Computed values

polar o-Hf0.5Zr0.5O2 with 6.25% of the cations replaced by Ba and 3.12% of the O sites left vacant as compensation, (111) film at 0% biaxial strain, one quasi-random Hf15Zr15Ba2O62 cell by r2SCAN+rVV10 → Ba effective coordination number 6.8, mean bond length of barium atoms 2.607 angstrom, Hf effective coordination number 6.6, mean bond length of hafnium atoms 2.126 angstrom, Zr effective coordination number 6.4, mean bond length of zirconium atoms 2.138 angstrom